Calculated properties

Crystal  Space group  System  Method  Remark  Highest-frequency Γ mode without LO–TO splitting [cm^-1]
Zn$_{2}$SnSiAs$_{4}$  I$\bar{4}$2m, tetragonal  +1.6% biaxial strain in the (001) plane, other dimensions held  r²SCAN  without LO-TO splitting  389
Ag$_{7}$Sn  Fm$\bar{3}$m, cubic  +1.5% biaxial strain in the (111) plane, other dimensions held  GFN1-xTB (tight binding)  without LO-TO splitting  176
AgAuSn$_{8}$  C222, orthorhombic  -1% biaxial strain in the (100) plane  GGA-PBEsol  without LO-TO splitting  152
LiLa$_{2}$CuO$_{2}$Se$_{2}$  P$\bar{4}$m2, tetragonal  on the lattice of LiLa2CuO2S2  r²SCAN  without LO-TO splitting  482
ordered RhSn$_{1.5}$Ge$_{0.5}$  Fmm2, orthorhombic  -  r²SCAN  without LO-TO splitting  239
Ru$_{2}$Ni$_{3}$Ag  P4/mmm, tetragonal  -  MACE-MPA-0 (machine-learned potential)  without LO-TO splitting  213
Sr$_{2}$OTe  P4/nmm, tetragonal  -  GGA-PBEsol  without LO-TO splitting  395
ScAl$_{2}$N$_{3}$  I$\bar{4}$m2, tetragonal  -  r²SCAN  without LO-TO splitting  764
Pb$_{2}$CdSn$_{2}$S$_{5}$  R$\bar{3}$m, rhombohedral  +0.75% biaxial strain in the (0001) plane  PET-MAD-S 1.6 (machine-learned potential)  without LO-TO splitting  249
ordered ZnS$_{0.6}$Te$_{0.4}$  C2, monoclinic  +3% uniaxial strain along [010], other dimensions held  GGA-PBEsol  without LO-TO splitting  298
Cs$_{2}$Ga$_{2}$BrCl$_{5}$  P1, triclinic  -  GGA-PBEsol  without LO-TO splitting  356
CaCu$_{2}$  Imma, orthorhombic  -  PET-OMat-S (machine-learned potential)  without LO-TO splitting  206